Ag2CdSnTe3S (Cm, monoclinic)
functional: r2SCAN+rVV10
surface area fraction of the dominant form on the equilibrium crystal shape: 27 %